Calculated properties

- C24H22Br6N4O2Pt (P-1): r2SCAN+rVV10 shifted to the HSE06 gap direct absorption edge (α = 1 μm⁻¹) 3.13 eV, computed optical absorption onset relative to E$_g$ 0.18 eV, direct absorption edge (α = 10 μm⁻¹) 3.41 eV, 589 nm absorption coefficient due to k-conserving transitions 0.00 per μm, ideal solar cell efficiency for a 0.5 μm thick absorber with direct absorption only 3.2 %
- La$_2$Pd$_2$Cu (C2/m, no. 12): DFT (r2SCAN) abs. cross section per particle volume (small sphere in water, 400–700 nm) 19 μm²/μm³, abs. cross section per particle volume (small sphere in water, 700–1350 nm) 6.1 μm²/μm³
- CsYbInSe$_3$ (Cmcm, no. 63): r2SCAN+rVV10 avg. Bader charge (Cs) 0.81 e, avg. Bader charge (Yb) 1.55 e, avg. Bader charge (In) 0.97 e, avg. Bader charge (Se) -1.11 e
- Ca3Ir (Pnma): DFT (r2SCAN) spectral reflectance R(λ) at 450 nm 49 %, spectral reflectance R(λ) at 550 nm 48 %, spectral reflectance R(λ) at 633 nm 52 %, spectral reflectance R(λ) at 650 nm 52 %
- Rb$_2$CdP$_2$O$_7$ (P2$_1$/c, no. 14): hybrid DFT (HSE06) computed smallest direct band-gap energy E$_g$,dir 5.50 eV, computed SOC-corrected band gap 5.37 eV
- SbS$_2$ (C2/m, no. 12): r2SCAN+rVV10 average electron effective mass 0.53 m_e
- Rb3NaCo2Cl8 (P-3m1): r2SCAN+U+rVV10 shortest Co–Cl bond length 2.22 Å, shortest Na–Cl bond length 2.68 Å, shortest Rb–Cl bond length 3.10 Å
- Mg$_2$Rh$_5$GeSi$_2$ (P4/mbm, no. 127): DFT (r2SCAN) volume per atom 15 Å³ per atom
- Ba$_3$ZnIn$_4$ (Pmmn, no. 59): DFT (r2SCAN) volume per atom 35 Å³ per atom
- CaAlF5 (P212121): DFT (r2SCAN) average electron effective mass 0.55 m_e
- Cu$_2$ZnAl (P4/mmm, no. 123): DFT (r2SCAN) interband imaginary permittivity ε″ at 3 eV 18, interband imaginary permittivity ε″ at 5 eV 5.4
- ordered AgAlTe$_{1.5}$S$_{0.5}$ (C2, no. 5): r2SCAN+rVV10 elastic tensor component C$_{44}$ 21.7 GPa, elastic tensor component C$_{55}$ 15.0 GPa, elastic tensor component C$_{66}$ 26.8 GPa, elastic tensor component C$_{15}$ -8.7 GPa, elastic tensor component C$_{25}$ 1.9 GPa, elastic tensor component C$_{35}$ 3.3 GPa
- GdErO$_2$Br$_2$ (P4mm, no. 99): r2SCAN+rVV10 shifted to the HSE06 gap n(0) 1.99, high-frequency dielectric constant 3.97, index of refraction n for 589 nm light 2.03, birefringence Δn at long wavelengths 0.089, birefringence at 589 nm 0.095, Abbe's number 39
- Fr$_2$RaNb$_2$O$_7$ (C2/m, no. 12): DFT (r2SCAN) volume per atom 18 Å³ per atom
- KAcS2 (R-3m): r2SCAN+rVV10 shifted to the HSE06 gap direct absorption edge (α = 1 μm⁻¹) 3.92 eV, computed optical absorption onset relative to E$_g$ 0.15 eV, direct absorption edge (α = 10 μm⁻¹) 4.05 eV, 589 nm absorption coefficient due to k-conserving transitions 0.00 per μm, ideal solar cell efficiency for a 0.5 μm thick absorber with direct absorption only 0.1 %
- ordered SrIn$_{0.5}$Al$_{0.5}$ (Amm2, no. 38): DFT (r2SCAN) optical dielectric constant (real part, 633 nm) -2.7, imaginary part of the dielectric constant at a wavelength of 633 nm 12
- LaSc$_5$Ru$_6$ (Immm, no. 71): DFT (r2SCAN) lightness in the CIE L*a*b* color space 74, redness (a*) -1, CIELAB yellow-blue coordinate b* 6, chroma in the CIE L*a*b* colour space 6
- Y3Ni4 (Immm): DFT (r2SCAN) worst-axis resistivity scaling figure of merit ρ$_0$ × λ 38.0 ×10⁻¹⁶ Ω m²
- C$_{10}$H$_{14}$Cl$_2$N$_4$O$_7$P$_2$ (C2/c, no. 15): r2SCAN+rVV10 average Bader volume per C atom 9.4 Å^3, average Bader volume per H atom 3.6 Å^3, average Bader volume per P atom 2.9 Å^3, average Bader volume per O atom 17.4 Å^3, average Bader volume per N atom 14.5 Å^3, average Bader volume per Cl atom 31.6 Å^3
- Ag$_4$Au$_5$ (I4/mmm, no. 139): DFT (r2SCAN) average Bader volume per Ag atom 16.3 Å^3, average Bader volume per Au atom 18.5 Å^3
- Na$_2$LiAcBr$_6$ (R3, no. 146): r2SCAN+rVV10 valence-band hole effective mass within the ab plane 8.5 m_e, m*$_h$,∥c 4.2 m_e
- KIn$_2$AcBr$_6$ (R3, no. 146): r2SCAN+rVV10 shortest Ac–Br bond length 3.02 Å, shortest In–Br bond length 3.19 Å, shortest K–Br bond length 3.19 Å
- Sc$_4$CO$_2$N (I4/mmm, no. 139): DFT (r2SCAN) unscreened Drude plasma frequency ħω_p 4.27 eV, first (lowest) plasmon energy 13.30 eV, solar-weighted absorptance of an optically thick sample 60 %, fraction of daylight transmitted by a 10-nm-thick film 59 %, spectral width of the hyperbolic regime 0.00 eV, mean ε2 over 800–2500 nm (interband only, no Drude term) 4.0
- Sr$_2$Ca$_7$Mg$_2$ (C2/m, no. 12): DFT (r2SCAN) DOS at E$_F$ 1.10 per eV per atom